tetragonal SrCaCuO2Cl2 in I4mm | r2SCAN | me*: 1.20 m₀
rhombohedral Cs2Rb2HgSb2 in R-3m | r2SCAN+rVV10 | me*: 0.29 m₀
cubic La2Mn2O7 in Fd-3m | r2SCAN+U | me*: 1.00 m₀
monoclinic YCuF5 in C2/c | r2SCAN | me*: 27.00 m₀
Y3In3ZrSe8 in R-3m | r2SCAN+rVV10 | me*: 0.72 m₀
monoclinic KLiInBr3 in P21/m | r2SCAN+rVV10 | me*: 1.80 m₀
monoclinic (N2H6)Br2·2H2O in P21/c | r2SCAN+rVV10 | me*: 0.54 m₀
LaFePoO6 in P-31c | r2SCAN+U | me*: 1.30 m₀